First-principles data

According to PBE0, Ge at the La position adjacent to Y at the La position in hexagonal La2O3 has a binding energy (positive if they attract) (Ge_La(+1) + Y_La(0) → Ge_La–Y_La(+1)) of 0.18 eV.

At the r²SCAN level, the (001) surface of NiB (I41/amd) (ending in Ni over B) shows an outer atoms move out from slab middle (Ni) of -0.15 Å.

According to r²SCAN with HSE06 band edges, Ge on the Ca site in CaGeO3 perovskite (#62) (optimal growth conditions for forming the defect) (remark: further charges may be stable) has a formation energy with Fermi level at valence band top (charge +2) of -2.73 eV, a formation energy with Fermi level at valence band top (charge +1) of -0.31 eV and a formation energy with Fermi level at valence band top (charge 0) of 2.02 eV.

At the r²SCAN with HSE06 band edges level, interstitial H in Sr2BN2F (Pnma) (in the growth that favours it most) shows a formation energy with Fermi level at valence band top (charge +1) of -0.64 eV, a formation energy with Fermi level at valence band top (charge 0) of 2.19 eV and a formation energy with Fermi level at valence band top (charge -1) of 3.74 eV.

At the r²SCAN level, a neutral vacancy on the Ba sublattice in BaAl2 (#227) (Ba-rich chemical potentials) shows a formation energy of 2.14 eV.

According to r²SCAN+rVV10, the (10-12) surface of K6Na3AlSb4 (P63/mmc) (ending in half a plane of K over Sb) has an outer atoms move out from slab middle (K) of -0.20 Å.

At the r²SCAN with HSE06 band edges level, the Mn interstitial in monoclinic HfO2 (#14) (remark: further charges may be stable) shows a zero phonon line (electron capture at charge +3) of 3.53 eV, a relaxation energy (electron capture at charge +3) of 1.09 eV, a mean phonon energy (electron capture at charge +3) of 58 meV, a lower bound on the Huang Rhys factor (electron capture at charge +3) of 18.7, a classical barrier to nonradiative capture (electron capture at charge +3) of 1.36 eV and an emission peak if radiative (electron capture at charge +3) of 2.44 eV.

At the r²SCAN level, the (100) surface of CuAsSe (Pbcn) (ending in CuSe over As) shows a surface energy of 0.35 J/m².

According to r²SCAN, the (110) K2NiF4-type Ca2GeO4 surface (terminated by half a layer of O over Ca2GeO2, from the bulk band edges) has an ionization energy of 6.53 eV.

At the r²SCAN+rVV10 with HSE06 band edges level, Br at the Se position in α-SnSe (optimal growth conditions for forming the defect) shows a formation energy with Fermi level in mid gap of 0.26 eV.

According to r²SCAN, the (10-10) MnPd5 surface (#189) (terminated by 2 Pd over MnPd) has a tensile surface stress averaged over directions of 1.7 N/m.

At the r²SCAN with HSE06 band edges level, P at the Si position in K2ZrSi3O9 (#176) (remark: further charges may be stable) shows a transition level above valence band (+1/0) of 5.23 eV, a transition level below conduction band (+1/0) of 1.45 eV, a transition level above valence band (0/-1) of 5.40 eV and a transition level below conduction band (0/-1) of 1.28 eV.

At the r²SCAN+rVV10 level, a neutral vacancy on the H sublattice in C7H8O2S (#14) (4e site (0.14, 0.16, 0.13), under H-rich conditions) shows a unrelaxed formation energy of 2.59 eV and a change of net moment of 1 μB.

At the HSE level, Fe at the Al position in sapphire (Al2O3) shows a transition level above valence band (+2/+1) of 0.42 eV, a transition level below conduction band (+2/+1) of 7.68 eV, a transition level above valence band (+1/0) of 0.99 eV, a transition level below conduction band (+1/0) of 7.10 eV, a transition level above valence band (0/-1) of 4.14 eV and a transition level below conduction band (0/-1) of 3.95 eV.

At the r²SCAN with HSE06 band edges level, La vacancy in La3AgSiS7 (P63) (in the growth that favours it most) (remark: further charges may be stable) shows a formation energy with Fermi level in mid gap of 1.60 eV.

At the r²SCAN level, a random alloy of Sc0.65In0.35NbO4 (P2/c) shows a mixing energy of 2.3 meV/atom, an interaction parameter of 0.060 eV per shared site, a density of 5.31 g/cm³ and a volume above Vegard's law of 0.0 %.